Calculated properties

1. Bi2LiNaSe4 [R-3m]: r2SCAN+rVV10 ΔE_f -0.8 eV atom⁻¹